DFT results

Crystal, Space group, Case, Method, Result
Co4Mn3Ge(310), Im-3m, -, DFT (r2SCAN), surface energy σ 2.21 J/m^2
Sr2H3I, P-3m1, -, r²SCAN+rVV10, ρ 4.32 g cm⁻³; decomposition energy ΔEd (compound minus competing phases) -3 meV/atom; cohesive energy Ec 3.09 eV per atom
Bi2SrO6, P-31m, -, HSEsol, computed minimum direct band gap 3.14 eV; ρ 7.16 g cm⁻³; decomposition energy ΔEd (compound minus competing phases) 26 meV/atom
WSm2Ba3O9, Immm, -, DFT (r2SCAN), ρ 7.03 g cm⁻³; decomposition energy ΔEd (compound minus competing phases) 54 meV/atom
Cs3CdTe3, C2/m, -, r²SCAN+rVV10, elongation of the Wulff polyhedron 1.2; ECS flatness 1.31; percentage of total facet area from the dominant form in the equilibrium morphology 38 %; weighted surface energy γ̄ (Wulff shape) 0.21 J/m^2; E_f of a 5 nm nanoparticle -0.969 eV per atom; Wadell sphericity of the Wulff polyhedron 0.86
Zr8GaBi15O40, P1, -, r²SCANh, computed band gap with SOC 2.82 eV; ρ 8.93 g cm⁻³
Ti12MgPb7O32, Cm, -, HSE06+D3, cell volume per atom 13.1 Å3/atom
AlLa3Te6, Cmc2_1, -, hybrid DFT (HSE06), computed minimum direct band gap 1.92 eV; computed band gap with SOC 1.61 eV; ρ 5.56 g cm⁻³; decomposition energy ΔEd (compound minus competing phases) 19 meV/atom
Hf3GeC2, P6_3/mmc, -, DFT (r2SCAN), cell volume per atom 14.7 Å3/atom
Pd5Sc2Ge3, Cmc2_1, -, DFT (r2SCAN), B0 136 GPa
Co2Fe5, C2/m, -, DFT (r2SCAN), ρ 8.21 g cm⁻³; decomposition energy ΔEd (compound minus competing phases) 2 meV/atom; cohesive energy Ec 4.83 eV per atom; total DOS at the Fermi energy 0.34 per eV per atom
Cu2Ge3O8, C2/m, -, DFT (r2SCAN), formation energy -1.42 eV per atom
Hf6Pd7Al16, Fm-3m, (100) surface, DFT (r2SCAN), surface energy σ 1.84 J/m^2
HgZn2Te3, Imm2, -, r²SCAN+rVV10, shear modulus 21 GPa; E 54 GPa
ZrTe2S, P21/m, -, rev-vdW-DF2, formation energy -0.92 eV per atom
ReIn6O12, R-3, -, DFT (r2SCAN), formation energy -1.79 eV per atom